Computed values

Al1 H6 K2 Li1 in No. 166 (T/K = 300) was studied in r2SCAN, where its frequency below which phonons contribute 50% of κ_L equals 64 cm⁻¹ and its frequency below which phonons contribute 90% of κ_L equals 119 cm⁻¹.
magnesium hexafluorotitanate in No. 148 (T/K = 600) was studied in r2SCAN, where its frequency below which phonons contribute 50% of κ_L equals 103 cm⁻¹ and its frequency below which phonons contribute 90% of κ_L equals 393 cm⁻¹.
Mo1 O2 Sn1 in No. 13 (T/K = 600) was studied in r2SCAN+U+rVV10, where its frequency below which phonons contribute 50% of κ_L equals 79 cm⁻¹ and its frequency below which phonons contribute 90% of κ_L equals 238 cm⁻¹.
Ca1 Cr1 F5 in No. 15 (T/K = 300) was studied in r2SCAN+U, where its frequency below which phonons contribute 50% of κ_L equals 79 cm⁻¹ and its frequency below which phonons contribute 90% of κ_L equals 359 cm⁻¹.
Within r2SCAN+rVV10, Bi3InSn2Se8 in C2/m (at 300 K) is found to have a frequency below which phonons contribute 50% of κ_L of 26 cm⁻¹ and a frequency below which phonons contribute 90% of κ_L of 96 cm⁻¹.
Within r2SCAN+rVV10, ordered GaSe₀.₅S₀.₅ in No. 164 (T/K = 300) is found to have a frequency below which phonons contribute 50% of κ_L of 59 cm⁻¹ and a frequency below which phonons contribute 90% of κ_L of 118 cm⁻¹.
Within r2SCAN, normal spinel Mg2TiO4 in Fd-3m (at 300 K) is found to have a frequency below which phonons contribute 50% of κ_L of 111 cm⁻¹ and a frequency below which phonons contribute 90% of κ_L of 272 cm⁻¹.
O6 Rb1 Se2 Y1 in No. 62 (T/K = 300) was studied in r2SCAN, where its frequency below which phonons contribute 50% of κ_L equals 39 cm⁻¹ and its frequency below which phonons contribute 90% of κ_L equals 166 cm⁻¹.